DFT results

With DFT (r2SCAN), we obtain for ZnNiCoY2 (space group #44) a plasma energy of 2.94 eV, an rms electron group velocity at EF of 3.30 ×10⁵ m/s, a figure of merit ρ0λ of 20.9 ×10⁻¹⁶ Ω m², a ħω_p,min of 2.37 eV, a ħω_p (max) of 3.81 eV and a best-axis ρλ of 14.0 ×10⁻¹⁶ Ω m².
With DFT (r2SCAN), we obtain for Y4Rh3In (space group P4/mmm) a plasma energy of 5.17 eV, an rms electron group velocity at EF of 6.30 ×10⁵ m/s, a figure of merit ρ0λ of 12.0 ×10⁻¹⁶ Ω m², a ħω_p,min of 5.06 eV, a ħω_p (max) of 5.23 eV and a best-axis ρλ of 11.8 ×10⁻¹⁶ Ω m².
With DFT (r2SCAN), we obtain for In2Ni3Te2 (space group #166) a plasma energy of 3.41 eV, an rms electron group velocity at EF of 4.25 ×10⁵ m/s, a figure of merit ρ0λ of 19.6 ×10⁻¹⁶ Ω m², a ħω_p,min of 2.88 eV, a ħω_p (max) of 3.64 eV and a best-axis ρλ of 17.8 ×10⁻¹⁶ Ω m².
With r²SCAN+rVV10, we obtain for CrAsTe4 (space group #10) a plasma energy of 2.49 eV, an rms electron group velocity at EF of 4.29 ×10⁵ m/s, a figure of merit ρ0λ of 36.9 ×10⁻¹⁶ Ω m², a ħω_p,min of 1.79 eV, a ħω_p (max) of 3.07 eV and a best-axis ρλ of 25.5 ×10⁻¹⁶ Ω m².